Computed values

- silicon–carbon bond cleavage by the F⁻ ion in water for SiC or SiCO modeled as the cluster Si(OH)3-CH2SiH3, 6 additional explicit H₂O, etchant at 1 mol L⁻¹, associative reaction path: ωB97M-V/C-PCM//B3LYP-D4 (remark: this method missed its lab check) Gibbs energy of the reactant complex relative to the separated reactants (25 °C) -4.2 kJ/mol, Gibbs energy of the first transition state relative to the separated reactants (Si-F forms, 25 °C) 45.8 kJ/mol, Gibbs energy of the intermediate relative to the separated reactants (adduct, 25 °C) 29.1 kJ/mol, Gibbs energy of the second transition state relative to the separated reactants (Si-C breaks and H transfer, 25 °C) 128.1 kJ/mol, Gibbs energy of the product complex relative to the separated reactants (25 °C) -67.6 kJ/mol
- cubic GaAs, interstitial Na diffusion, path: the lowest for long-range travel, charge +1: DFT (PBEsol) (remark: the same calculation in r2SCAN missed its lab check) migration volume (positive if pressure raises the barrier) 5.2 Å³, slope of the migration barrier with tensile biaxial strain in the (001) plane -25 meV/%, slope of the migration barrier with tensile strain under uniaxial stress along [110] (minimum over orientations) -39 meV/%, slope of the migration barrier with tensile strain under uniaxial stress along [110] (maximum over orientations) 15 meV/%
- bare (111) facet of CuO, ligand transfer O* + NbF5 → O-NbF4* + F*, which hands F to a top Cu atom (originally bonded to 3 O), 1.39 nm² supercell: r²SCAN+rVV10 (remark: r2SCAN+rVV10 distorts this crystal's cell) length of the new F-Cu bond in the product 1.92 Å, length of the new Nb-O bond in the product 2.01 Å
- rutile phase of TiO2, (101) film strained 50% of the way to the lattice of IrO2, space group P21/c, the ideal rutile cell's axes: DFT-LDA (remark: the same calculation in PBEsol on the r2SCAN+rVV10 structure missed its lab check) optical permittivity along a 7.54, optical permittivity along b 7.40, optical permittivity along c 8.85
- Al1 Ti1 (#123), randomly distributed substitutional Ti on Al sites, concentration 24% on the aluminum sublattice, 11.8 per 100 sites overall: DFT (PBEsol) density of states at the Fermi level 1.0 states/(eV atom)
- amorphous Si3N4 with 4.3 NH2 and 4.3 NH per nm², MoO2Cl2 adsorbed on a full inhibitor layer of benzoic acid (bound by PhCOOH + NH2* → C7H5O2* + NH3; 4.3 per nm²), 1.16 nm² cell, gas at 10 Pa: transition-state theory on r²SCAN+rVV10 (remark: not checked against measurements; one patch of a glass that a learned potential made; the slab has a lower form; with estimated vibrations) log10 of the equilibrium fractional coverage by the intact molecule, ignoring reactions (400 °C) -10.2
- gas-phase dissociative electron attachment e⁻ + InMe2Cl → InMeCl⁻ + CH3: B2GP-PLYP-D3(BJ)//ωB97X-D3(BJ) (remark: not checked against measurements) thermochemical threshold energy at 0 K 0.49 eV
- zinc-blende ZnTe, Re-for-Zn substitution (ReZn): r²SCAN+rVV10 with HSE06 band edges (remark: such peaks were too low in GaN) emission peak if radiative (electron capture at charge +1) 0.93 eV